Simulation summary

DFT-HSE06 gives Nb₂VMo (space group F4̄3m, No. 216) (remark: doubtful: it includes the strain energy of another functional's geometry) a formation energy from the elements of 0.00 eV atom⁻¹.
DFT (LDA) predicts that CdGa₂GeO₆ (space group C2/c, No. 15) (remark: doubtful: it includes the strain energy of another functional's geometry) has a formation energy from the elements of -1.83 eV atom⁻¹.
PET-MAD-S 1.6 (machine-learned potential) gives SrAg5Al7 (space group Imm2) a formation energy from the elements of -0.15 eV atom⁻¹.
DFT (LDA) predicts that LaRuSn3 (space group I4mm) (remark: doubtful: it includes the strain energy of another functional's geometry) has a formation energy from the elements of -0.50 eV atom⁻¹.